In₃Pd₃Mg [R3̄m], In-site Ga (GaIn), 1-in-12 replacement | PBEsol | electronic density of states near the Fermi level (within about 0.4 eV): 0.399 states/eV per atom